Calculations on the ordered Cs₀.₂Rb₀.₈Br (110) surface (I4/mmm) (13.9 Å film) with vdW-DF-C09 yield an ionisation energy of 5.54 eV.

Calculations on V_Cl⁰ in Ag₂ZnCl₄ (I4̄) (35-atom cell) with r²SCAN yield a total magnetization of the cell of 1 Bohr magnetons and a maximum local spin moment of 0.118 Bohr magnetons.

With HSE, we obtain for S substituting for O (site 3 of 3) in ZrSi2O6 (C2/c) (1 in 24) a computed largest energy gap near the Fermi level of 5.239 eV and a computed energy gap between occupied and unoccupied states of 5.239 eV.

Calculations on Sr₂YSbO₆ (R3̄) with GGA-PBEsol (remark: doubtful: the cell is unstable against strain in DFT) yield a stiffness matrix element C11 of 230.8 GPa, a stiffness matrix element C12 of 126.2 GPa, a stiffness matrix element C13 of 86.40 GPa, a stiffness matrix element C33 of 213.5 GPa and a stiffness matrix element C44 of -11.57 GPa.

With GGA-PBEsol, we obtain for LiCaCoH₆ (F4̄3m) a Poisson's ratio from the Hill-averaged bulk and shear moduli of 0.240, a longitudinal wave speed c_L in a polycrystal of 6.121 km s⁻¹, a polycrystalline shear wave velocity of 3.581 km s⁻¹ and a θ_D^el of 582.9 K.

Calculations on the BaYPd₂Ga₂ (112̄0) surface (P3̄m1) (4.5 Å film) with HSE yield an electronic DOS in a window of about ±0.2 eV centered on the Fermi energy of 0.711 states/eV per atom.

With DFT-LDA, we obtain for a vanadium-on-Hf substitution in a sheet of HfTaS₂Se₂ (1 in 6) (remark: doubtful: the moment doesn't fit the electron count, so bands are partly filled on this k-mesh) a total magnetization of the cell of 1.614 Bohr magnetons and a maximum local spin moment of 1.453 Bohr magnetons.

Calculations on Al_Si (site 1 of 4) in Ge₂Si (Pmm2) (1 in 16) with r²SCAN yield a substitution energy E_sub of 0.32 eV.

With HSE12, we obtain for the BaCu₂Al (112̄0) surface (R3̄m) (12.8 Å film) a computed band gap E_g of 0.00 eV.

Calculations on the Sr₂Ag (100) surface (Pnma) (8.8 Å film) with GGA-PBEsol yield a vacuum work function of 2.75 eV.

Calculations on the Ti₄TaAl₅ (110) surface (P2/m) (7.7 Å film) with optB88-vdW (remark: doubtful: it includes the strain energy of another functional's geometry) yield a surface energy γ of 2.09 J/m^2.

Calculations on Cu_Rh in L12 NbRh₃ (16.7% Cu) with r²SCAN yield a ⟨d⟩ from the doped site to its 12 NNs of 2.723 Å and a relative change in mean atomic volume of -1.274 %.

With PET-OMat-S (machine-learned potential), we obtain for Se_Pd⁰ in Pd₂Se₃ (R3̄c) (30-atom cell, Se-rich) a formation energy of 0.78 eV.

Calculations on Sc4AsTeSe3 (Cm) with r²SCAN yield a bulk modulus of 62 GPa.

Calculations on the (100) surface of Ag2Al (C2/c) (14.2 Å film) with HSE yield a computed band gap E_g of 0.00 eV.

Calculations on Nb_W (next to 3 Mo, 4 Ta and 7 W) in Ta₂W₄Mo (R3̄m) (1 in 16) with GGA-PBEsol yield an electronic DOS in a window of about ±0.4 eV centered on the Fermi energy of 0.443 states/eV per atom.

With r²SCAN, we obtain for a neutral Au vacancy (next to 5 Au, 1 Ca and 4 Pt) in CaPt4Au8 (C2/m) (26-atom cell) an electronic DOS in a window of about ±0.4 eV centered on the Fermi energy of 0.442 states/eV per atom.

Calculations on V_O⁰ (site 4 of 4) in TiSi₃O₈ (P3) (36-atom cell, from the pure elements) with HSE yield a formation energy of 5.60 eV.

With PBEsol+U, we obtain for ErTl (Pm3̄m) a net magnetization of 1.59 Bohr magnetons per atom.

With GGA-PBEsol, we obtain for In_Sn (site 3 of 3) in Pb₅Sn₃S₄Se₄ (Pmm2) (1 in 6) a substitution energy E_sub of 0.23 eV.

With r²SCAN, we obtain for the Zr₃Ir₂PdAl₃ (101̄0) surface (P6̄2m) (12.3 Å film) an electronic DOS in a window of about ±0.2 eV centered on the Fermi energy of 0.633 states/eV per atom.

Calculations on V_Pt⁰ in PtAs (P3̄m1) (36-atom cell) with rev-vdW-DF2 yield an electronic DOS in a window of about ±0.4 eV centered on the Fermi energy of 0.425 states/eV per atom.

With MACE-MPA-0 (machine-learned potential), we obtain for Ge_Ga in Cu₂MnGaSe₄ (I4̄2m) (1 in 4) a substitution energy E_sub of 0.79 eV.

With r²SCAN, we obtain for a thin film exposing the (110) face of Ti₃Fe₂Pd (about 8 Å thick (on the ordered crystal's own axes)) a computed band gap E_g of 0.00 eV.